First-principles data

We ran r2SCAN on an In atom (with a share of the trapped electrons; neighbours O at 2.08, 2.27 and 2.52 Å; nearest metal Ga at 2.68 Å; 3.38 Å from the defect) at an O vacancy holding one H (charge -1; as H on metal; the missing O was bonded to 2 In, 1 Ga and 1 Zn; nearest metals Zn at 1.9 Å, Ga at 2.0 Å, In at 2.6 Å, In at 2.8 Å and Ga at 3.2 Å) in low-density amorphous InGaZnO₄ (5.53 g/cm³) (remark: such values missed their lab check, which had only other elements; a learned potential made the glass; metals trap two of the electrons, and in HSE06 such forms are almost never as stable as charge +1) and found that its ¹¹⁵In NQCC (C_Q) is -530 MHz and its EFG asymmetry parameter η is 0.31.